Computed values

BaSrAlSbO6 [F-43m]; r²SCAN; bulk modulus: 171 GPa
trirutile Ta2NiO6; HSE; calculated band gap: 4.44 eV
monoclinic NiSiO3 [#15]; r2SCAN+U; largest atomic moment: 1.73 μB; magnetisation: 0.00 T; lead of parallel spins over the best other order: -1 meV per magnetic atom
KCrF3 [C2/m]; r2SCAN+U; net magnetic moment: 0.00 μB/atom
monoclinic IrY2O6 (1 1 -3) [#14]; r²SCAN; surface energy: 1.01 J/m2
monoclinic CsSe4 [#14]; r2SCAN+rVV10; formation energy: -0.53 eV/atom
Mg4Rh3Au [R-3m], (01-18) surface; r²SCAN; surface energy: 1.60 J/m2
orthorhombic TaCu2NaSe4 [#40]; r2SCANh; volume: 26.2 Å³/atom
monoclinic Tl3S2 (1 0 0) [#11]; r2SCAN+rVV10; surface energy: 0.28 J/m2
orthorhombic W2CaO6 [#62]; HSE; density: 7.27 g/cm³
anti-PbCl2-type Rb2S; AFQMC on cohesion (with the RPA's size correction); cohesive energy by AFQMC: 2.71 eV per atom; share of the cohesive energy that comes from correlation: 38 %; vs expt.: Rb2S (Fm-3m): cohesive energy = 2.75 eV per atom (heats of formation)
orthorhombic Mn2VB4 [#71], j: 0.4, double counting: fixed, bands: pbesol, kelvin: 600; PBEsol+DMFT at 600 K with J = 0.4 eV and a fixed double counting; magnetic ions' share of the states at the poorer edge of the gap by DMFT, taken as 0 if there is no gap or a wide band sets it: 0.00 %
triclinic Ba2Te3 [#2]; HSE; calculated least direct gap: 1.45 eV
triclinic Y2Te5O13 [#2]; r2SCAN+U; formation energy: -1.95 eV/atom
anticotunnite Li2O (1 0 0); r²SCAN; surface energy: 0.81 J/m2
cubic ordered InSb0.125As0.875 [#216]; r2SCAN+rVV10; bulk modulus: 58 GPa
hexagonal La2Si3O9 [#176]; DD-RSH-CAM with spin-orbit coupling; calculated excess of the least direct gap over the band gap by DD-RSH-CAM: 0.24 eV
orthorhombic BaSi2 [Pnma]; the RPA on formation and cohesion (on r2SCAN's orbitals); formation energy by the RPA: -0.41 eV per atom; cohesive energy by the RPA: 3.99 eV per atom; vs expt.: formation enthalpy = -36.6 kcal/mol, or -0.529 eV/atom (298 K)
Ni2GaO4 [Fd-3m]; r²SCAN; net magnetic moment: 0.43 μB/atom
monoclinic Li2NiC2O6 [#14]; r²SCAN; density: 2.95 g/cm³; energy above competing phases: 51 meV/atom; cohesive energy: 5.34 eV/atom
orthorhombic CrZn3N4 [#31]; r²SCAN; volume: 11.3 Å³/atom
O3-ScNaO2; HSE; calculated least direct gap: 6.54 eV
orthorhombic Ni5Ge (0 0 1) [#67]; r²SCAN; surface energy: 1.98 J/m2
NaLa2TaO6 [P21/c]; r²SCAN; bulk modulus: 109 GPa